{"formula": "tetragonal USbBi", "sg": "P4/nmm", "case": "under biaxial strain of +3.6% in the (001) plane, other dimensions fixed", "xc": "LDA+SOC", "calculated band gap [eV]": 0.00}
{"formula": "tetragonal Ni2AuIn", "sg": "P4/mmm", "xc": "AM05", "density of states within about 0.2 eV of the Fermi energy [states/eV per atom]": 0.314, "mean carrier speed at the Fermi energy [10⁵ m/s]": 4.030}